| Formula | Symmetry | Functional | Rashba coefficient of the conduction edge in r2SCAN [eV Å] | Share of the conduction edge's spins on one axis in r2SCAN [%] | Overall share of the conduction edge's spins on one axis in r2SCAN [%] | Valley splitting of the valence edge in r2SCAN [meV] |
|---|---|---|---|---|---|---|
| Na1 Sb1 Se1 Te1 | Cc | r²SCAN with spin-orbit coupling | 6.36 | 100 | 98 | 0.000 |
| Pb4 Se1 Te3 | R3m | r²SCAN with spin-orbit coupling | 1.48 | 50 | 50 | 0.000 |
| HP-bismuth(III) oxide | P31c | r²SCAN with spin-orbit coupling | 0.26 | 50 | 50 | 0.000 |
| Na3LuSb2 | I-42d | r²SCAN with spin-orbit coupling | 0.08 | 50 | 50 | 0.000 |
| Ca4 Cd1 Mg1 Sb4 | Cm | r²SCAN with spin-orbit coupling | 0.09 | 98 | 98 | 0.000 |
| cinnabar mercury telluride | P3₁21 | r²SCAN with spin-orbit coupling | 0.24 | 92 | 92 | 0.000 |